First-principles data

## CN (P-6m2)
TPSS results
remark: doubtful: it includes the strain energy of another functional's geometry
relative energy vs. the Pnnm polymorph: 2831 meV per atom

## indium(I) selenide (In2Se) (P-3m1)
HSE06 results
remark: doubtful: it includes the strain energy of another functional's geometry
relative energy vs. the Pnnm polymorph: -44.05 meV per atom